UAs (space group Fm-3m) was studied in PBEsol, where its magnetic moment per atom equals 1.1 μB per atom.
Fe2 Se3 (space group R-3) (spins ferromagnetic) was studied in OFR2, where its magnetic moment per atom equals 0.4 μB per atom.
Within optPBE-vdW, Ba1 F6 In1 V1 (space group P312) is found to have a magnetic moment per atom of 0.2 μB per atom.
Within v2-sregTM, Co2 Ga2 Se5 (space group P-3m1) (at 4.5 GPa) is found to have a magnetic moment per atom of 0.2 μB per atom.